Relaxed structures from a DFT study of these cases:
- interstitial P in RhSi (Pnma)
- a neutral Rh vacancy in RhSi (Pnma)
- P trapped at a vacancy of Rh in RhSi (Pnma)
- a neutral Si vacancy in RhSi (Pnma)
- P trapped at a vacancy of Si in RhSi (Pnma)
- P migration by the interstitial mechanism in RhSi (Pnma); at rest P takes a site of Si and pushes that atom out

They can include metastable forms, forms that only their symmetry keeps from distorting, and reference structures, such as a clean host or a free molecule. Many lattices were held, and may come from another functional. Learned potentials proposed many of the starting structures, and made any amorphous part.

A supercell (1 P, 48 Rh and 48 Si atoms), relaxed in r2SCAN:
97
Lattice="0 9.2835 6.3852 0 -9.2835 6.3852 11.102 0 -6.3852" pbc="T T T"
Rh 11.096 0.774 -5.117
Si 10.073 -0.751 -3.522
Si 10.073 2.298 -3.522
Si 6.534 0.773 -2.791
Rh 8.309 -3.827 -1.894
Rh 8.316 -0.757 -1.859
Rh 8.316 2.304 -1.859
Rh 5.535 -0.789 -1.277
Rh 5.535 2.335 -1.278
Rh 11.099 -0.74 -1.242
Rh 11.099 2.288 -1.241
Si 3.804 -2.331 -0.373
Si 9.338 -2.319 -0.372
Si 3.805 0.773 -0.375
Si 9.338 3.865 -0.371
Si 9.352 -5.344 -0.339
Si 9.345 0.773 -0.308
Si 9.352 6.889 -0.338
Si 7.281 -3.916 0.34
Si 7.28 5.461 0.34
Si 1.766 -0.761 0.359
Si 7.303 -0.8 0.413
Si 7.303 2.346 0.412
Rh 5.554 -5.415 1.285
Rh 5.554 -2.344 1.288
Rh 5.566 0.773 1.295
Rh 5.553 3.89 1.289
Rh 11.046 0.771 1.46
Rh 8.327 -5.455 1.914
Rh 8.306 -2.451 1.903
Rh 2.785 -2.287 1.895
Rh 2.784 0.773 1.897
Rh 2.785 3.833 1.894
Rh 8.306 3.995 1.903
Rh 8.327 7 1.915
Rh 8.302 -8.51 1.953
Rh 8.323 0.774 1.968
Si 10.066 -1.121 2.618
Si 10.068 2.666 2.614
Si 4.535 -6.943 2.824
Si 10.079 -3.979 2.842
Si 4.533 -3.868 2.825
Si 4.541 -0.78 2.819
Si 4.542 2.326 2.819
Si 4.533 5.414 2.825
Si 10.079 5.525 2.843
Si 1.047 -5.315 3.523
Si 6.536 -2.355 3.546
Si 6.536 3.901 3.546
Si 6.559 -5.426 3.562
Si 1.037 -2.272 3.571
Si 1.036 0.774 3.574
Si 6.526 0.773 3.58
Si 1.038 3.818 3.57
Si 6.559 6.972 3.562
Si 9.875 0.773 3.847
Rh 2.762 -6.941 4.465
Rh 8.31 -3.91 4.491
Rh 2.778 -3.838 4.477
Rh 8.342 -0.898 4.496
Rh 2.781 -0.761 4.49
Rh 2.781 2.308 4.49
Rh 8.341 2.442 4.496
Rh 2.778 5.384 4.476
Rh 2.762 8.487 4.465
Rh 0.006 -6.881 5.027
Rh 5.535 -3.874 5.087
Rh 0.001 -3.844 5.068
Rh 5.562 -0.792 5.09
Rh 5.561 2.339 5.091
Rh 0.001 5.389 5.068
Rh 5.535 5.42 5.087
Si 3.804 -5.407 6.012
Si 3.793 -2.315 6.022
Si 3.792 0.774 6.024
Si 3.792 3.861 6.023
Si 9.236 0.773 6.158
Si 1.767 -6.976 6.744
Si 1.801 -3.93 6.716
Si 1.801 5.476 6.716
Si 1.757 -0.803 6.778
Si 7.276 -0.784 6.772
Si 7.275 2.329 6.771
Si 1.755 2.35 6.779
Rh 0.04 -2.519 7.601
Rh 0.04 4.068 7.602
Rh 0.01 -5.491 7.669
Rh 5.554 -2.322 7.67
Rh 5.527 0.773 7.685
Rh 0.01 7.038 7.67
Rh 2.791 -2.374 8.28
Rh 2.743 0.774 8.29
Rh 2.791 3.921 8.282
Si 4.535 -0.795 9.209
Si 1.047 -2.422 9.909
P 1.2 0.773 10.034
Rh 0.005 -0.856 11.412

A supercell (1 P, 48 Rh and 48 Si atoms), relaxed in r2SCAN:
97
Lattice="0 9.2835 6.3852 0 -9.2835 6.3852 11.102 0 -6.3852" pbc="T T T"
Rh 11.097 0.765 -5.113
Si 10.075 -0.758 -3.526
Si 10.074 2.294 -3.526
Si 6.533 0.776 -2.799
Rh 8.309 -3.826 -1.889
Rh 8.313 -0.759 -1.873
Rh 8.317 2.308 -1.866
Rh 11.084 -6.883 -1.343
Rh 11.101 -3.841 -1.31
Rh 5.536 -0.787 -1.28
Rh 11.099 -0.743 -1.25
Rh 5.54 2.337 -1.28
Rh 11.098 2.278 -1.239
Si 3.81 -2.335 -0.364
Si 9.338 -2.313 -0.384
Si 3.796 0.776 -0.395
Si 9.337 3.863 -0.372
Si 9.342 -5.342 -0.334
Si 9.334 0.773 -0.335
Si 9.348 6.871 -0.327
Si 1.762 -0.764 0.343
Si 7.279 5.454 0.345
Si 7.29 -3.896 0.362
Si 7.3 -0.784 0.398
Si 7.298 2.351 0.407
Rh 5.554 -5.417 1.289
Rh 5.571 -2.338 1.291
Rh 5.559 0.779 1.29
Rh 5.555 3.893 1.291
Rh 11.03 0.736 1.419
Rh 8.307 -8.517 1.948
Rh 8.326 -5.449 1.914
Rh 8.345 -2.39 1.914
Rh 2.792 -2.29 1.895
Rh 2.78 0.771 1.882
Rh 2.783 3.844 1.897
Rh 8.313 3.982 1.904
Rh 8.326 6.993 1.913
Rh 8.313 0.787 1.955
P 10.11 -1.078 2.628
Si 10.096 2.644 2.615
Si 4.532 -6.951 2.821
Si 10.087 -4.003 2.847
Si 4.53 -3.87 2.822
Si 4.543 -0.774 2.814
Si 4.536 2.328 2.817
Si 4.532 5.419 2.826
Si 10.079 5.516 2.847
Si 1.05 -5.34 3.533
Si 6.538 -2.358 3.543
Si 6.538 3.905 3.545
Si 6.555 -5.427 3.558
Si 1.039 -2.278 3.568
Si 1.042 0.772 3.568
Si 6.524 0.783 3.577
Si 1.04 3.815 3.575
Si 6.554 6.972 3.561
Si 9.85 0.767 3.855
Rh 2.774 -6.905 4.473
Rh 8.307 -3.913 4.485
Rh 2.774 -3.839 4.477
Rh 8.339 -0.912 4.508
Rh 2.783 -0.764 4.479
Rh 2.779 2.31 4.484
Rh 8.332 2.447 4.496
Rh 2.781 5.382 4.479
Rh 2.764 8.457 4.469
Rh 11.082 -0.865 5.03
Rh 5.535 -3.876 5.088
Rh 5.565 -0.795 5.082
Rh 5.558 2.347 5.089
Rh -0.001 5.396 5.064
Rh 5.539 5.422 5.094
Si 3.805 -5.399 6.025
Si 3.793 -2.314 6.018
Si 3.801 0.775 6.014
Si 3.792 3.857 6.026
Si 9.238 0.779 6.162
Si 1.766 -6.973 6.734
Si 1.792 -3.919 6.722
Si 1.802 5.471 6.72
Si 1.766 -0.788 6.763
Si 7.276 -0.787 6.768
Si 1.748 2.331 6.784
Si 7.275 2.331 6.771
Rh 0.022 -2.499 7.622
Rh 0.035 4.07 7.601
Rh 0.009 -5.488 7.668
Rh 5.551 -2.317 7.67
Rh 5.543 0.769 7.678
Rh 0.013 7.032 7.671
Rh 2.782 -2.359 8.273
Rh 2.765 0.767 8.272
Rh 2.786 3.909 8.275
Si 4.533 -0.786 9.21
Si 1.067 -2.414 9.924
Si 1.202 0.791 10.022

A supercell (1 P, 48 Rh and 48 Si atoms), relaxed in r2SCAN:
97
Lattice="0 9.2835 6.3852 0 -9.2835 6.3852 11.102 0 -6.3852" pbc="T T T"
Rh 11.049 0.774 -5.155
Si 10.073 -0.768 -3.528
Si 10.073 2.317 -3.528
Si 6.536 0.774 -2.792
Rh 8.308 -3.827 -1.891
Rh 8.317 -0.758 -1.861
Rh 8.317 2.307 -1.861
Rh 11.091 -6.834 -1.362
Rh 5.543 -0.783 -1.276
Rh 11.099 -0.743 -1.265
Rh 5.544 2.331 -1.276
Rh 11.099 2.292 -1.265
Si 3.807 -2.332 -0.368
Si 9.341 -2.312 -0.37
Si 3.797 0.774 -0.394
Si 9.341 3.861 -0.37
Si 9.346 -5.309 -0.328
Si 9.341 0.774 -0.321
Si 9.346 6.858 -0.328
Si 1.759 -0.768 0.339
Si 7.277 -3.892 0.354
Si 7.307 -0.788 0.415
Si 7.306 2.337 0.414
Si 7.277 5.441 0.354
Rh 5.548 -5.402 1.293
Rh 5.558 -2.333 1.295
Rh 5.562 0.774 1.295
Rh 5.557 3.882 1.295
Rh 11.061 0.773 1.385
Rh 8.327 -5.439 1.918
Rh 8.315 -2.42 1.918
Rh 2.785 -2.288 1.892
Rh 2.758 0.774 1.877
Rh 2.785 3.837 1.892
Rh 8.315 3.969 1.918
Rh 8.327 6.987 1.918
Rh 8.303 -8.51 1.959
Rh 8.34 0.775 1.994
Si 10.1 -1.078 2.611
Si 10.1 2.625 2.61
Si 4.532 -6.948 2.824
Si 10.085 -3.962 2.843
Si 4.531 -3.861 2.828
Si 4.534 -0.776 2.818
Si 4.534 2.324 2.818
Si 4.531 5.409 2.829
Si 10.085 5.51 2.843
Si 1.057 -5.332 3.523
Si 6.553 -5.424 3.567
Si 1.039 -2.276 3.561
Si 6.541 -2.349 3.555
Si 1.03 0.774 3.556
Si 6.518 0.775 3.579
Si 1.039 3.824 3.56
Si 6.541 3.897 3.555
Si 6.553 6.972 3.567
Si 9.884 0.774 3.902
Rh 2.775 -6.92 4.471
Rh 8.308 -3.908 4.494
Rh 2.778 -3.838 4.473
Rh 8.338 -0.881 4.544
Rh 2.78 -0.758 4.479
Rh 2.78 2.306 4.478
Rh 8.338 2.429 4.545
Rh 2.778 5.386 4.474
Rh 2.774 8.467 4.472
Rh 11.091 -0.902 5.024
Rh 5.536 -3.872 5.093
Rh 0.001 -3.835 5.063
Rh 5.56 -0.791 5.093
Rh 5.56 2.34 5.094
Rh 0 5.383 5.063
Rh 5.536 5.419 5.093
Si 3.807 -5.404 6.017
Si 3.788 -2.312 6.019
Si 3.794 0.774 6.019
Si 3.788 3.859 6.02
P 9.169 0.774 6.173
Si 1.759 -6.968 6.724
Si 1.8 -3.921 6.714
Si 1.8 5.469 6.715
Si 1.753 -0.789 6.773
Si 7.249 -0.809 6.799
Si 1.752 2.336 6.773
Si 7.249 2.357 6.8
Rh 0.037 -2.51 7.601
Rh 0.037 4.058 7.601
Rh 0.01 -5.476 7.663
Rh 5.549 -2.333 7.677
Rh 5.551 0.773 7.679
Rh 0.009 7.024 7.664
Rh 2.791 -2.365 8.272
Rh 2.775 0.773 8.27
Rh 2.79 3.912 8.273
Si 4.532 -0.788 9.209
Si 1.057 -2.405 9.908
Si 1.184 0.774 10.003

A supercell (1 P, 48 Rh and 48 Si atoms), relaxed in r2SCAN:
97
Lattice="0 9.2835 6.3852 0 -9.2835 6.3852 11.102 0 -6.3852" pbc="T T T"
Si 10.094 1.97 -3.675
Si 10.087 -0.859 -3.529
Si 6.545 0.761 -2.842
Si 9.998 3.96 -2.557
Rh 8.325 -3.886 -1.85
Rh 8.307 -0.769 -1.911
Rh 8.358 2.295 -1.886
Rh 11.1 -6.965 -1.253
Rh 5.531 -0.763 -1.305
Rh 11.098 -0.787 -1.287
Rh 5.563 2.312 -1.302
Rh 11.098 2.253 -1.313
Si 9.338 -5.45 -0.368
Si 9.329 -2.29 -0.413
Si 3.789 0.778 -0.365
Si 3.816 -2.295 -0.347
Si 9.345 0.747 -0.347
Si 9.359 7.018 -0.341
Si 9.283 3.906 -0.232
Si 1.794 -0.82 0.344
Si 7.272 -0.676 0.307
Si 7.296 -3.849 0.428
Si 7.285 2.345 0.375
Si 7.289 5.432 0.371
Rh 0.038 0.609 1.233
Rh 5.571 -5.439 1.285
Rh 5.566 -2.275 1.29
Rh 11.082 -2.189 1.275
Rh 5.551 0.8 1.28
Rh 5.545 3.881 1.287
Rh 11.032 -5.46 1.39
Rh 8.31 -8.602 1.897
Rh 8.33 -5.538 1.931
Rh 2.796 -2.326 1.911
Rh 8.307 -2.093 1.882
Rh 2.789 0.748 1.895
Rh 8.325 0.84 1.9
Rh 2.769 3.866 1.888
Rh 8.314 3.885 1.948
Rh 8.326 6.943 1.912
P 9.785 -3.697 2.312
Si 4.536 -6.979 2.814
Si 4.549 -3.861 2.797
Si 4.528 -0.754 2.825
Si 4.534 2.321 2.824
Si 4.54 5.428 2.833
Si 10.094 -0.657 2.858
Si 10.083 2.336 2.86
Si 10.083 5.402 2.869
Si 6.533 -2.27 3.539
Si 6.556 0.781 3.549
Si 1.041 -5.421 3.583
Si 6.521 -5.422 3.562
Si 1.035 -2.354 3.586
Si 1.062 0.71 3.554
Si 6.542 3.871 3.59
Si 6.563 6.959 3.567
Si 1.246 3.894 3.667
Rh 8.361 -3.759 4.441
Rh 2.781 -6.962 4.485
Rh 2.789 -3.876 4.479
Rh 2.772 -0.801 4.487
Rh 8.309 -0.739 4.487
Rh 2.776 2.265 4.481
Rh 8.313 2.307 4.502
Rh 2.789 5.494 4.485
Rh 2.767 8.524 4.481
Rh -0.001 -3.9 5.14
Rh 5.578 -3.844 5.073
Rh 5.533 -0.766 5.088
Rh 11.096 -0.769 5.079
Rh 5.532 2.299 5.094
Rh 5.551 5.435 5.108
Rh 0.028 5.51 5.167
Si 3.802 -5.413 6.008
Si 3.789 -2.333 6.023
Si 3.796 0.751 6.031
Si 9.343 0.761 6.014
Si 3.8 3.873 5.996
Si 7.282 -0.819 6.727
Si 1.782 -0.749 6.738
Si 7.279 2.256 6.741
Si 1.761 -6.979 6.768
Si 1.754 -3.865 6.769
Si 1.776 2.326 6.752
Si 1.789 5.41 6.777
Rh 5.548 -2.33 7.669
Rh 5.551 0.736 7.672
Rh 0.014 0.829 7.678
Rh 0.008 3.86 7.695
Rh 0.015 6.924 7.706
Rh 2.767 -2.306 8.279
Rh 2.785 0.778 8.286
Rh 2.793 3.86 8.285
Si 4.524 -0.786 9.211
Si 1.018 -2.289 9.931
Si 1.042 0.797 9.955

A supercell (1 P, 48 Rh and 48 Si atoms), relaxed in r2SCAN:
97
Lattice="0 9.2835 6.3852 0 -9.2835 6.3852 11.102 0 -6.3852" pbc="T T T"
Si 10.118 -0.772 -3.579
Si 10.112 2.275 -3.545
Si 6.573 0.791 -2.873
Rh 8.343 -0.686 -1.964
Rh 8.299 -3.823 -1.886
Rh 8.315 2.308 -1.908
Rh 11.099 -6.972 -1.3
Rh 5.499 -0.73 -1.348
Rh 5.533 2.285 -1.28
Rh 11.093 2.322 -1.29
Si 9.406 -5.435 -0.388
Si 3.746 -2.283 -0.353
Si 9.544 -2.284 -0.443
Si 7.205 -1.979 -0.408
Si 9.368 3.864 -0.369
Si 9.344 6.957 -0.431
Si 3.805 0.774 -0.336
Si 9.321 0.788 -0.34
Si 7.299 -4.249 0.325
Si 7.299 2.419 0.314
Si 7.301 5.424 0.331
Si 1.742 -0.763 0.359
Rh 5.537 -5.474 1.296
Rh 0.015 0.766 1.265
Rh 5.556 3.882 1.304
Rh 5.588 -2.324 1.352
Rh 5.61 0.825 1.382
Rh 8.343 -8.549 1.849
Rh 8.331 -2.654 1.788
Rh 8.364 -5.556 1.913
Rh 2.798 -2.306 1.909
P 7.274 -0.746 1.936
Rh 2.804 0.773 1.903
Rh 8.388 1.097 1.897
Rh 2.789 3.853 1.909
Rh 8.353 3.965 1.895
Rh 8.339 6.96 1.853
Si 4.508 -7.009 2.833
Si 10.134 -3.955 2.842
Si 4.508 -3.926 2.832
Si 10.144 -0.767 2.762
Si 4.509 5.433 2.801
Si 10.101 5.442 2.833
Si 4.489 -0.756 2.868
Si 4.527 2.363 2.853
Si 10.148 2.412 2.854
Si 6.54 7.005 3.438
Si 6.567 -5.478 3.545
Si 1.04 0.797 3.539
Si 6.567 3.918 3.543
Si 1.04 -5.417 3.557
Si 1.024 -2.306 3.574
Si 1.037 3.852 3.564
Si 6.504 -2.453 3.671
Si 6.506 0.88 3.711
Rh 8.258 -0.809 4.274
Rh 2.763 -6.992 4.491
Rh 2.763 -3.904 4.484
Rh 8.317 -3.921 4.454
Rh 2.761 -0.761 4.499
Rh 2.768 2.34 4.487
Rh 8.317 2.368 4.48
Rh 2.784 5.44 4.491
Rh 2.734 8.537 4.48
Rh 5.521 -3.994 5.113
Rh 0.005 -3.891 5.096
Rh 5.533 -0.806 5.096
Rh 11.049 -0.775 5.072
Rh 0.009 -0.702 5.1
Rh 5.525 2.441 5.124
Rh 0.001 5.396 5.089
Rh 5.56 5.52 5.103
Si 9.337 0.752 5.948
Si 3.772 -5.454 6.034
Si 3.76 -2.338 6.001
Si 3.785 0.787 6.01
Si 3.758 3.893 6.029
Si 1.763 -6.979 6.747
Si 7.298 -0.789 6.704
Si 7.309 2.242 6.716
Si 1.758 2.33 6.742
Si 1.774 -3.895 6.753
Si 1.749 -0.763 6.769
Si 1.764 5.426 6.76
Rh 5.542 -2.316 7.628
Rh 5.553 0.753 7.647
Rh 0.029 -5.47 7.671
Rh 0.006 -2.382 7.695
Rh 0.009 0.831 7.68
Rh 0.025 3.917 7.671
Rh 0.013 6.968 7.659
Rh 2.767 -2.328 8.287
Rh 2.775 0.783 8.282
Rh 2.784 3.859 8.287
Si 4.488 -0.77 9.177
Si 1.006 0.782 9.927
Si 1.014 -2.332 9.952

A supercell (1 P, 48 Rh and 48 Si atoms), relaxed in r2SCAN:
97
Lattice="0 9.2835 6.3852 0 -9.2835 6.3852 11.102 0 -6.3852" pbc="T T T"
Si 10.131 -0.772 -3.596
Si 10.107 2.31 -3.564
Si 6.572 0.776 -2.861
Rh 8.348 -0.773 -1.99
Rh 8.323 -3.87 -1.933
Rh 8.322 2.325 -1.932
Rh 11.09 -6.959 -1.298
Rh 5.55 -0.773 -1.284
Rh 11.098 -0.773 -1.299
Rh 5.534 2.269 -1.28
Rh 11.09 5.413 -1.297
Si 9.374 -5.412 -0.375
Si 9.398 -2.354 -0.429
Si 9.398 0.808 -0.429
Si 9.374 3.866 -0.374
Si 9.337 6.952 -0.405
Si 3.803 -2.302 -0.341
Si 3.803 0.756 -0.34
Si 7.44 -0.773 0.121
Si 7.299 -3.993 0.294
Si 7.299 2.446 0.294
Si 1.752 -0.773 0.365
Si 7.302 5.426 0.362
Rh 5.551 -5.411 1.318
Rh 11.1 -2.364 1.289
Rh 0.018 0.778 1.271
Rh 11.099 0.818 1.289
Rh 5.552 3.863 1.318
Rh 5.614 -2.334 1.384
Rh 5.612 0.789 1.385
Rh 8.354 -2.539 1.815
Rh 8.353 0.994 1.815
Rh 8.342 -8.508 1.862
Rh 8.351 -5.457 1.878
Rh 2.805 -2.314 1.915
Rh 2.804 0.769 1.915
Rh 2.78 3.864 1.91
Rh 8.351 3.911 1.879
Rh 8.342 6.964 1.862
P 7.099 -0.772 2.346
Si 4.51 -6.984 2.821
Si 10.121 -3.928 2.837
Si 10.15 -0.773 2.782
Si 10.121 2.382 2.837
Si 4.511 5.438 2.821
Si 10.107 5.428 2.821
Si 4.503 -3.915 2.853
Si 4.455 -0.773 2.891
Si 4.503 2.369 2.854
Si 6.57 -5.477 3.538
Si 6.569 3.932 3.538
Si 6.572 6.962 3.524
Si 1.029 -5.418 3.559
Si 1.029 -2.33 3.561
Si 1.028 0.785 3.561
Si 1.029 3.872 3.558
Si 6.478 -2.511 3.775
Si 6.474 0.963 3.781
Rh 8.268 -0.772 4.373
Rh 2.763 -6.999 4.493
Rh 2.763 -3.903 4.498
Rh 8.308 -3.92 4.46
Rh 2.757 -0.773 4.521
Rh 2.762 2.358 4.498
Rh 8.308 2.371 4.459
Rh 2.762 5.453 4.493
Rh 2.758 8.511 4.491
Rh 0.002 -3.883 5.089
Rh 5.528 -0.779 5.139
Rh 11.06 -0.773 5.081
Rh 0 2.339 5.089
Rh 5.534 5.471 5.106
Rh 5.509 -4.038 5.162
Rh 5.508 2.495 5.162
Si 3.753 -5.468 6.048
Si 3.773 -2.344 6.025
Si 3.776 0.798 6.022
Si 9.338 0.786 5.98
Si 3.752 3.923 6.049
Si 7.303 2.312 6.746
Si 1.756 -6.976 6.754
Si 1.762 -3.879 6.755
Si 1.737 -0.772 6.77
Si 7.299 -0.772 6.755
Si 1.761 2.333 6.754
Si 1.756 5.431 6.755
Rh 0.023 -5.442 7.669
Rh 5.551 -2.312 7.669
Rh 5.551 0.768 7.667
Rh 0.022 3.896 7.67
Rh 0.018 6.961 7.657
Rh 2.768 -2.32 8.292
Rh 2.768 0.775 8.291
Rh 2.78 3.874 8.295
Si 4.507 -0.772 9.199
Si 1.009 -2.327 9.942
Si 1.009 0.781 9.942

A supercell (1 P, 48 Rh and 48 Si atoms), relaxed in r2SCAN:
97
Lattice="0 9.2835 6.3852 0 -9.2835 6.3852 11.102 0 -6.3852" pbc="T T T"
Si 10.081 -0.79 -3.52
Si 10.085 2.219 -3.53
Si 6.555 0.767 -2.83
Rh 8.309 -0.764 -1.873
Rh 8.309 2.287 -1.894
Rh 8.329 -3.851 -1.833
Rh 11.099 -6.968 -1.301
Rh 5.529 -0.756 -1.285
Rh 11.1 -0.768 -1.269
Rh 5.534 2.317 -1.296
Rh 11.095 2.316 -1.31
Rh 11.101 -3.836 -1.24
Si 9.332 -5.45 -0.394
Si 3.8 -2.333 -0.386
Si 9.341 -2.284 -0.355
Si 3.802 0.79 -0.358
Si 9.344 0.788 -0.371
Si 9.346 3.822 -0.354
Si 9.267 6.93 -0.208
Si 7.284 2.368 0.342
Si 1.773 -0.787 0.363
Si 7.282 -0.707 0.36
Si 7.281 5.401 0.385
Si 7.311 -3.892 0.454
Rh 5.559 -5.457 1.296
Rh 5.572 -2.304 1.29
Rh 0.014 0.704 1.287
Rh 5.554 0.809 1.289
Rh 5.55 3.87 1.289
Rh 11.054 -2.196 1.37
Rh 8.325 -8.586 1.905
Rh 8.293 -5.663 1.897
Rh 2.791 -2.32 1.899
Rh 2.787 0.755 1.898
Rh 8.312 0.875 1.908
Rh 2.776 3.841 1.893
Rh 8.326 3.889 1.915
Rh 8.33 -2.173 1.952
Rh 8.312 6.946 1.968
Si 9.821 -4.035 2.227
Si 10.084 -0.408 2.736
Si 4.532 -6.976 2.828
Si 4.542 -3.882 2.803
Si 4.537 -0.76 2.813
Si 4.524 2.33 2.829
Si 4.538 5.398 2.835
Si 10.087 2.41 2.853
Si 10.081 5.426 2.872
Si 6.546 -5.455 3.55
Si 1.004 3.839 3.525
Si 1.032 -5.384 3.588
Si 1.039 -2.32 3.583
Si 6.502 -2.32 3.562
Si 1.039 0.754 3.563
Si 6.545 0.787 3.551
Si 6.566 3.875 3.571
Si 6.539 6.954 3.6
P 10.01 -2.415 3.809
Rh 8.364 -3.913 4.449
Rh 2.775 -6.941 4.484
Rh 2.785 -3.864 4.482
Rh 2.782 -0.772 4.482
Rh 8.357 -0.773 4.513
Rh 2.764 2.311 4.478
Rh 8.307 2.318 4.479
Rh 2.783 5.339 4.48
Rh 2.771 8.556 4.478
Rh 5.573 -3.893 5.082
Rh 5.562 -0.764 5.086
Rh 11.078 -0.738 5.064
Rh 5.53 2.314 5.083
Rh 0.009 5.338 5.138
Rh 5.552 5.394 5.117
Si 3.787 -5.406 6.026
Si 3.8 -2.327 6.005
Si 3.792 0.777 6.016
Si 9.338 0.803 6.042
Si 3.813 3.844 6.038
Si 1.796 -7.006 6.727
Si 1.776 -0.743 6.749
Si 7.271 2.225 6.696
Si 1.789 2.366 6.726
Si 1.741 -3.878 6.783
Si 7.273 -0.798 6.774
Si 1.778 5.417 6.769
Rh 0.013 -5.603 7.636
Rh 0.042 0.918 7.618
Rh 5.543 -2.334 7.675
Rh 5.551 0.753 7.668
Rh 0.008 3.903 7.692
Rh 0.006 6.973 7.688
Rh 2.772 -2.309 8.264
Rh 2.793 0.804 8.28
Rh 2.786 3.874 8.292
Si 4.537 -0.771 9.212
Si 1.067 0.831 9.939
Si 1.245 -2.35 10.028

A supercell (1 P, 48 Rh and 48 Si atoms), relaxed in r2SCAN:
97
Lattice="0 9.2835 6.3852 0 -9.2835 6.3852 11.102 0 -6.3852" pbc="T T T"
Si 10.112 -0.773 -3.592
Si 10.091 2.298 -3.564
Si 6.573 0.755 -2.868
Rh 8.342 -0.773 -1.96
Rh 8.324 -3.826 -1.918
Rh 8.324 2.279 -1.918
Rh 11.093 -6.931 -1.295
Rh 11.096 -3.852 -1.278
Rh 5.55 -0.773 -1.282
Rh 5.538 2.254 -1.292
Rh 11.097 2.305 -1.279
Rh 11.093 5.384 -1.295
Si 3.784 -2.31 -0.356
Si 9.372 -2.327 -0.39
Si 3.785 0.763 -0.356
Si 9.371 0.781 -0.389
Si 9.344 6.923 -0.419
Si 9.365 -5.366 -0.346
Si 9.365 3.819 -0.346
Si 7.408 -0.773 0.216
Si 7.299 -3.946 0.334
Si 7.299 2.398 0.334
Si 1.744 -0.773 0.372
Si 7.307 5.417 0.364
Rh 5.546 -5.439 1.315
Rh 5.566 -2.41 1.332
Rh 11.071 -2.343 1.329
Rh 0.006 0.777 1.268
Rh 11.071 0.797 1.33
Rh 5.565 0.864 1.332
Rh 5.546 3.891 1.314
Rh 8.332 -8.526 1.851
Rh 8.341 -5.463 1.89
Rh 8.318 -2.451 1.876
Rh 2.775 -2.352 1.905
Rh 2.776 0.806 1.905
Rh 8.317 0.905 1.878
Rh 2.77 3.888 1.906
Rh 8.34 3.916 1.89
Rh 8.332 6.978 1.852
Si 6.789 -0.772 2.516
Si 4.513 -7.005 2.811
Si 4.495 -3.937 2.849
Si 10.111 -3.938 2.84
Si 4.372 -0.773 2.76
P 10.159 -0.773 2.801
Si 10.11 2.39 2.841
Si 10.091 5.438 2.822
Si 4.512 5.458 2.811
Si 4.496 2.39 2.85
Si 6.566 -5.52 3.536
Si 6.565 3.973 3.535
Si 6.573 6.982 3.517
Si 1.021 -5.398 3.563
Si 1.019 -2.326 3.558
Si 1.019 0.779 3.557
Si 1.021 3.851 3.562
Si 6.569 -2.657 3.749
Si 6.566 1.104 3.761
Rh 8.37 -0.774 4.39
Rh 2.766 -6.982 4.487
Rh 8.336 -4.001 4.473
Rh 2.758 -3.901 4.493
Rh 2.789 -0.773 4.498
Rh 2.758 2.356 4.493
Rh 8.335 2.453 4.474
Rh 2.765 5.434 4.487
Rh 2.759 8.51 4.488
Rh 5.631 -0.782 4.959
Rh 0.006 -0.773 5.101
Rh 11.085 -0.773 5.064
Rh 5.537 5.484 5.094
Rh 5.51 -4.058 5.162
Rh 5.509 2.518 5.162
Si 3.799 -2.336 5.993
Si 3.802 0.789 5.989
Si 9.344 0.813 5.967
Si 3.75 -5.466 6.052
Si 3.749 3.92 6.054
Si 1.746 -6.956 6.748
Si 7.321 -0.775 6.692
Si 7.307 2.319 6.749
Si 1.745 5.409 6.749
Si 1.756 -3.861 6.753
Si 1.758 -0.773 6.753
Si 1.757 2.313 6.753
Rh 5.55 -2.288 7.629
Rh 5.551 0.741 7.627
Rh 0.013 -5.436 7.678
Rh 0.012 3.888 7.679
Rh 0.005 6.959 7.653
Rh 2.761 -2.312 8.286
Rh 2.761 0.765 8.286
Rh 2.769 3.849 8.293
Si 4.51 -0.773 9.194
Si 1.026 -2.352 9.965
Si 1.027 0.805 9.966
